{"compound": "Cu4MgBeSi2Te8", "space_group": "P-4", "system": "(101) surface", "method": "r2SCAN+rVV10", "surface energy σ [J m⁻²]": 0.52}